| crystal | system | theory | remark | In 1s binding energy shift in the initial-state approximation, relative to the In mean in the pristine film [eV] | initial-state In 1s core-level shift (CLS) from the same atom's binding energy in the pristine structure [eV] |
|---|---|---|---|---|---|
| amorphous InGaZnO4 cooled from the melt at 270 K/ps | In atom (bonded to 5 O; 2.92 Å from the defect) at an O vacancy (charge +2; the missing O was bonded to 2 In and 1 Ga; nearest metals In at 2.6 Å, In at 2.6 Å, Zn at 2.8 Å, In at 2.9 Å and Ga at 3.1 Å) | r²SCAN | not checked against measurements; a learned potential made the glass; without the cell's charged background, about 0.2 eV higher per unit of positive charge; with the core hole its sign may differ | 0.51 | 0.45 |